Simulation summary

A top Zn atom (originally bonded to 5 F) carrying 1 acnac (the surface has 1 F fewer; acnac = 4-iminopent-2-en-2-olate) on ZnF2(110) (A = 1.65 nm² per surface cell) was studied in r²SCAN+rVV10, where its Zn Bader charge equals 1.47 e, its total Bader charge on the ligands equals -0.56 e, its distance the Zn atom is displaced outwards equals 0.20 angstrom, its shortest Zn–surface bond length equals 2.05 angstrom and its residual coordination number of the Zn atom to the surface equals 5.